According to PBEsol, rhombohedral calcium monouranate has an ε∞ (isotropic average) of 6.218, an orientationally averaged refractive index in the long-wavelength limit of 2.494 and a linear birefringence (e-ray index minus o-ray index) of -0.327.

According to r2SCAN+D3(BJ)-ATM, Ge substituting for Ga in Zr5Ga2C3 in C2/m (1 in 6) has a DOS near EF (about ±0.4 eV) of 0.275 states/eV per atom.

At the vdW-DF-cx level, a Ga-for-Ge substitution (Ga_Ge) (next to 1 C) in Ge₅Si₉C₂ in Pmm2, orthorhombic (1 in 20) (remark: doubtful: it includes the strain energy of another functional's geometry) shows an energy of substitution of 0.19 eV.

According to HSE06, neutral interstitial H (Hᵢ) in Hf₉In₂Al in P4/mmm, tetragonal (24-atom cell) has a DOS near EF (about ±0.4 eV) of 0.589 states/eV per atom.

According to HSE06, AlInCu in Ima2, orthorhombic has a DOS near EF (about ±0.4 eV) of 0.286 states/eV per atom.

According to PBEsol, a Ge-for-Sb substitution (Ge_Sb) in FrMnSb in P4/nmm, tetragonal (1 in 8) (remark: doubtful: the moment doesn't fit the electron count, so bands are partly filled on this k-mesh) has a total magnetic moment per cell of 0.739 μ_B and a max. atomic spin moment ms of 3.827 μ_B.

At the PET-OMAD-S (machine-learned potential) level, LiAl3In2S4Se4 in P-4 shows a Hill-averaged shear modulus GH of 18.49 GPa, a modulus of elasticity (Hill average) of 46.09 GPa, a maximum phonon frequency at Γ (simulation cell) of 450.6 1/cm, a ΔH_mix relative to LiIn₅S₄Se₄ (P4̄2m) and LiAl₅S₄Se₄ (P4̄2m) of 5.659 meV per atom, a Poisson's ratio (Hill) of 0.246 and a longitudinal wave velocity of the polycrystalline aggregate of 3.801 km s⁻¹.

At the vdW-DF-cx level, a (112̄0)-oriented surface of SrNiAl₂ in R3m, rhombohedral (10.5 Å film) (remark: doubtful) shows a DOS near EF (about ±0.2 eV) of 0.624 states/eV per atom.

At the HSE06 level, FeIrPt6 in C2/m shows a DOS near EF (about ±0.4 eV) of 0.482 states/eV per atom, a spin polarisation near the Fermi level of 0.37 % and a max. atomic spin moment ms of 3.812 μ_B.

According to PET-MAD-S 1.6 (machine-learned potential), TaMo₅ in P3̄m1, trigonal has a V/N of 16.1 Å3/atom.

At the HSE06 level, BaSr₃Pd in Pm3̄m, cubic shows a bulk elastic modulus of 18 GPa.

According to r2SCAN+D3(BJ), corundum-type Ti2O3 in R-3c has a DOS near EF (about ±0.2 eV) of 0.434 states/eV per atom.

According to r2SCAN+D3(BJ), a free-standing 2D crystal of Zr₂SSe₃ in Pmn2₁, orthorhombic (4 layers) (remark: doubtful) has an ionization energy of 5.81 eV.

According to PBEsol+DMFT, a Zn-for-Cu substitution (Zn_Cu) (site 5 of 5) in Sc₅Cu₅O₁₃ in P1, triclinic (1 in 10) has a largest long-lived d-shell local moment in the paramagnetic state of 0.802 μ_B and a maximum equal-time d-shell moment of 0.948 μ_B.

At the HSE06 level, an Ag-for-Pb substitution (Ag_Pb) in β-LiPb in Pm3̄m, cubic (1 in 16) shows a DOS near EF (about ±0.4 eV) of 0.306 states/eV per atom.

According to LDA, a neutral Cl-on-S antisite (Cl_S) in K₂SCl₆ in Fm3̄m, cubic (36-atom cell) (remark: doubtful: the moment doesn't fit the electron count, so bands are partly filled on this k-mesh) has a total magnetic moment per cell of 0.750 μ_B and a max. atomic spin moment ms of 0.275 μ_B.